Simulation summary

OH-terminated amorphous HfO₂ (6.7 OH nm⁻²), MoCl5 adsorbed on a full inhibitor layer of 3-hexyne (bound by hexyne + H* → C6H11*; 2.5 per nm²), 1.19 nm² cell; HSE06-D3(BJ)//r2SCAN+rVV10 (remark: not checked against measurements; one patch of a glass that a learned potential made; the adsorbed precursor is ionized, so this holds only at about one per cell); adsorption energy for molecular (undissociated) adsorption, negative if favorable -1.41 eV
alpha-quartz SiO₂ (P3₂21, #154), silicon-site mercury (HgSi), charge -2, atom: O with 1 Si at 1.56 Å and 1 Hg at 2.25 Å, 2.2 Å from the defect; HSE06 ΔSCF on r2SCAN geometries (remark: such values missed their lab check); O 1s XPS chemical shift relative to the defect-free host -4.75 eV
AlMe2Cl adsorbed on β-Si3N4(0001) with 6.0 Cl and 6.0 NH per nm², coverage 0.67 per nm², intact; rev-vdW-DF2//r2SCAN+rVV10 (remark: not checked against measurements; counts from the monomer, though the vapour can be largely dimers; at best metastable, as a reacted form is lower in r2SCAN+rVV10); ΔE_ads (negative means binding) -0.38 eV
H-terminated Si(110) except at the reaction site, reaction CH3* + H* → CH4(g) (recombinative desorption) at two top atoms that surface each other across a trough (Si-CH3 and Si-H), 1.25 nm² cell; HSE06-D3(BJ)//r2SCAN+rVV10 with a CCSD(T) cluster correction (remark: r2SCAN+rVV10 missed its lab check on barriers); activation barrier relative to the start of the reaction pathway 3.31 eV
Ni solute atom in the Σ9 (221)/[11̄0] symmetric tilt GB of face-centred cubic Cu, one solute atom per 0.77 nm²; r2SCAN meta-GGA (remark: this method missed its lab check); E_seg,min (from a bulk Cu substitutional site, negative if bound) 0.00 eV
low-density a-InGaZnO₄ model with ρ = 5.24 g·cm⁻³, O atom (bonded to 1 In, 1 Ga and 1 Zn; 3.20 Å from the defect) at interstitial H (charge -1; as a hydroxyl; nearest metals Zn at 2.4 Å, In at 2.6 Å, In at 3.0 Å, Ga at 3.2 Å and Ga at 3.2 Å); HSE06 on r2SCAN geometries (remark: such values missed their lab check; a learned potential made the glass; metals trap two of the electrons, and in HSE06 such forms are almost never as stable as charge +1; includes a lasting rearrangement of the glass); C_Q(¹⁷O) 5.31 MHz
amorphous phase of Al₂O₃, one Kr atom, at one cell's lowest site, centred 2.25 Å from the nearest atom of the undisturbed glass, closest contact Kr to O 2.58 Å, at rest; r2SCAN+rVV10 (remark: a learned potential made the glass); highest harmonic frequency of the guest (host atoms fixed) 190 cm^-1; 2nd highest harmonic vibrational wavenumber of the guest in the rigid glass 130 cm^-1; rigid-host harmonic frequency ω of guest mode 3 (in descending order of frequency) 60 cm^-1
reaction Ru(EtCp)(dmpd)* + O* → Ru(cyclo[C(CH2CH3)CCHCHCH])(dmpd)* + OH* on Ru(10-15), dmpd: 2,4-dimethylpentadienyl; harmonic transition-state theory on optB88-vdW//rev-vdW-DF2 (remark: the same calculation in rev-vdW-DF2 missed its lab check on barriers; the barrier may be far too high, as the path may not begin at the reactant's lowest pose); log10 of the forward rate constant in site⁻¹ s⁻¹ at 200 °C and unit coverages -3.8; log10 of the forward rate constant in site⁻¹ s⁻¹ at 300 °C and unit coverages -0.9; log10 of the forward rate constant in site⁻¹ s⁻¹ at 400 °C and unit coverages 1.1; log10 of the reverse reaction rate per site in s⁻¹ at unit coverages and 300 °C -9.7